## monoclinic Al7N8Sc (space group Cm), Mg substituting for Sc (Mg_Sc), Δμ at the growth limit of lowest defect ΔH_f
r2SCAN with HSE06 band edges results
remark: further charges may be stable
formation energy with Fermi level at valence band top (charge 0): 0.90 eV

## orthorhombic Cu2RbS4V (space group Ama2), F substituting for S (F_S), Wyckoff site 4b, x = 0.25, y = 0.3, z = 0.51, growth conditions minimizing the defect formation energy
r2SCAN with HSE06 band edges results
remark: further charges may be stable
formation energy with Fermi level at valence band top (charge -1): 2.82 eV

## Sc6MoO12 (space group R-3), Gd on Sc's site, in the growth that favours it most
r2SCAN with HSE06 band edges results
remark: further charges may be stable
formation energy with Fermi level at valence band top (charge 0): 0.80 eV

## α-Al2O3 (space group R-3c), Sc substituting for Al (Sc_Al), Δμ at the growth limit of lowest defect ΔH_f
r2SCAN with HSE06 band edges results
formation energy with Fermi level at valence band top (charge 0): 1.06 eV